Computed values

r2SCAN+SOC predicts that Y2IrPd3 (R-3m) has a DOS near EF (about ±0.2 eV) of 0.753 states/eV per atom. PBEsol+SOC gives WNi7 (P-6m2) a DOS near EF (about ±0.2 eV) of 1.044 states/eV per atom.